DFT results

When C20H20S2 (P-1, No. 2) (at a pressure of 2 GPa) is calculated with DFT-LDA (remark: doubtful), the direction-averaged hole mass m_h (harmonic mean) is 2.059 m0.

We ran vdW-DF2 on Rb4AgH5 (R-3m) and found that its direction-averaged hole mass m_h (harmonic mean) is 1.237 m0.

When K3SbO4 (Imm2, No. 44) is calculated with r2SCAN meta-GGA, the direction-averaged hole mass m_h (harmonic mean) is 3.118 m0.

When LiLuRhSb (F-43m) is calculated with HLE16, the direction-averaged hole mass m_h (harmonic mean) is 0.174 m0.

When zinc oxide (R3m, No. 160) is calculated with r2SCAN meta-GGA, the direction-averaged hole mass m_h (harmonic mean) is 0.567 m0. Measurements on ZnO (wurtzite, P63mc) find a hole mass of 0.6 m_e (298 K).

When Ca5B3O9F (Cm, No. 8) is calculated with DFT (PBEsol) (remark: doubtful), the direction-averaged hole mass m_h (harmonic mean) is 2.865 m0.

When C4H12Pb (Pnma, No. 62) is calculated with rVV10 (remark: doubtful), the direction-averaged hole mass m_h (harmonic mean) is 4.270 m0.

We ran r2SCAN+D3(BJ) on Cd5HgS3Se3 (P3m1, No. 156) and found that its direction-averaged hole mass m_h (harmonic mean) is 0.272 m0.

We ran SCAN+rVV10 on Sc2S2Se (R-3m, No. 166) and found that its direction-averaged hole mass m_h (harmonic mean) is 0.942 m0.

We ran r2SCAN meta-GGA on RbSeO2F (P2_1/m, No. 11) (-0.8% equibiaxial strain in (001)) (remark: doubtful) and found that its direction-averaged hole mass m_h (harmonic mean) is 3.870 m0.

We ran r2SCAN meta-GGA on Bi2Si3O9 (P6_3/m, No. 176) (under biaxial strain of +1.5% in the (10-10) plane, other dimensions fixed) and found that its direction-averaged hole mass m_h (harmonic mean) is 2.318 m0, its E_strain is 2.062 meV per atom and its mean in-plane stress (negative in compression) is 1.979 GPa.

We ran r2SCAN meta-GGA on CdIn2SiO6 (R3, No. 146) ([0001] axis strained uniaxially by +4.5%) and found that its direction-averaged hole mass m_h (harmonic mean) is 2.285 m0, its E_strain is 14.57 meV per atom and its uniaxial stress σ (positive in tension) is 9.574 GPa.

We ran DFT-LDA on C14H14I2N2OZn (P-1, No. 2) (remark: doubtful) and found that its direction-averaged hole mass m_h (harmonic mean) is 2.478 m0.

We ran rVV10 on C18H10F3NO6S4 (P-1, No. 2) and found that its direction-averaged hole mass m_h (harmonic mean) is 6.854 m0.

We ran r2SCAN meta-GGA on BaSrSn2F12 (R-3m, No. 166) and found that its direction-averaged hole mass m_h (harmonic mean) is 3.185 m0.

We ran EV93 on AgCdAsS4 (I-4, No. 82) and found that its direction-averaged hole mass m_h (harmonic mean) is 0.971 m0.